rMS-RPBEl run on Cs4RuO4 [C2/m] (remark: doubtful: it includes the strain energy of another functional's geometry) finished: formation energy = -1.01 eV/atom
PBEsol run on AlGaIn₃Sb₅ [Imm2] finished: formation energy = -0.08 eV/atom
r2SCAN run on Pd₆FeMg [Cmmm] finished: formation energy = -0.31 eV/atom
vdW-DF-C09 run on V2MoSe2Te4 [P3m1] (remark: doubtful: it includes the strain energy of another functional's geometry) finished: formation energy = -0.37 eV/atom
MACE-MPA-0 (machine-learned potential) run on RhThAs [F4̄3m] finished: formation energy = -1.05 eV/atom
HSE06 run on Ga₂Ni [P4/mmm] (remark: doubtful: it includes the strain energy of another functional's geometry) finished: formation energy = -0.33 eV/atom
BEEF-vdW run on Y2CI2 [P-3m1] finished: formation energy = -1.15 eV/atom
HSE06 run on Co₂TaSc₂ [Cmmm] finished: formation energy = 0.07 eV/atom